Calculated properties

[detailed balance with unit sticking on optB88-vdW//rev-vdW-DF2] Mo(111) with adsorbed MoO2Cl2 (remark: the same calculation in rev-vdW-DF2 missed its lab check on binding energies; some starts fell apart, so it may be short-lived): log10(kd/s⁻¹) for desorption at 200 °C = -45.2, log10(kd/s⁻¹) for desorption at 300 °C = -34.1, log10(kd/s⁻¹) for desorption at 400 °C = -26.3
[detailed balance with unit sticking on rev-vdW-DF2] MoOCl on a tetragonal MoSi2(110) surface terminated by both Mo and Si atoms (remark: this method missed its lab check on binding energies): log10(kd/s⁻¹) for desorption at 200 °C = -38.4, log10(kd/s⁻¹) for desorption at 300 °C = -28.5, log10(kd/s⁻¹) for desorption at 400 °C = -21.5
[detailed balance with unit sticking on rev-vdW-DF2] c-CH2CH2CH2CH2CHCH/Ru(10-15) (remark: this method missed its lab check on binding energies): log10(kd/s⁻¹) for desorption at 200 °C = -3.2, log10(kd/s⁻¹) for desorption at 300 °C = 0.3, log10(kd/s⁻¹) for desorption at 400 °C = 2.8